Task: estimate the r2SCAN ΔSCF on HSE06 geometries result for an O atom (bonded to 2 Al at 1.76 to 1.84 Å and 1 Ga at 1.80 Å; 2.8 Å from the defect's centre; 0.2 Å into the amorphous Al2O3 from the interface) at an O vacancy with added F (charge +1; 1.2 Å into the amorphous In3GaZn2O8 from the interface) in a stack of amorphous Al2O3 on amorphous In3GaZn2O8 (remark: atoms' shifts narrowly missed their lab check; one small model of the interface).
Answer: core-level O 1s binding-energy shift (relative to the same atom without the defect) 0.62 eV

Q: What does LAK ΔSCF on r2SCAN geometries give for an O atom (of a hydroxyl; neighbours Zn at 1.96 Å (which has 4 O), Zn at 1.99 Å (4 O), In at 2.18 Å (4 O); H at 1.008 Å; 1.01 Å from the defect) at interstitial H (charge +1; as a hydroxyl; nearest metals Zn at 2.4 Å, Zn at 2.4 Å, In at 2.6 Å, Ga at 2.7 Å and In at 2.9 Å) in a-In–Ga–Zn–O with cation ratio In:Ga:Zn = 5:1:6 (remark: a learned potential made the glass; without the cell's charged background, about 0.2 eV higher per unit of positive charge)?
A: The core-level O 1s binding-energy shift (relative to its element's mean in the defect-free film) is 2.07 eV.